1. polar orthorhombic HfO2 (space group Pca21, no. 29), F_O defect, on the O site with 3 Hf neighbours at a mean 2.10 Å, net spin 1 μB at charge 0 and 0 μB at charge -1, in a metastable form at charge 0: HISS (remark: one charge is never the lowest (negative U); this method missed its lab check) (0/-1) charge transition level above the VBM 6.13 eV, (0/-1) charge transition level below the CBM 0.84 eV
2. Dy2O3 (space group Ia-3), Cl on O's site: hybrid DFT (HSE06) (remark: a lower state may be missing; the host's gap may be too narrow; this method missed its lab check; 4f levels left out) (+1/0) charge transition level above the VBM 4.76 eV, (+1/0) charge transition level below the CBM 0.71 eV
3. α-As2Se3, Sb_Se defect, on the 4e site with 2 As neighbours at a mean 2.45 Å: r²SCAN+rVV10 with HSE06 band edges (remark: this method missed its lab check) (+1/0) charge transition level above the VBM 0.50 eV, (+1/0) charge transition level below the CBM 1.49 eV, (0/-1) charge transition level above the VBM 1.02 eV, (0/-1) charge transition level below the CBM 0.98 eV
4. zinc-blende SiGe, N_Si defect, an ordered alloy, net spin 0 μB at charge +1 and 1 μB at charge 0: DFT (r2SCAN) (remark: this method missed its lab check) (+1/0) charge transition level above the VBM 0.25 eV, (+1/0) charge transition level below the CBM 0.52 eV